ordered Mo0.5W0.5Rh3 in P-6m2
functional: PET-OMAD-S (machine-learned potential)
compression modulus: 286 GPa